Rb2Li2PbO4 in C2/m was studied in DFT (LDA), where its hole mass (harmonic mean over directions) equals 2.044 m_e.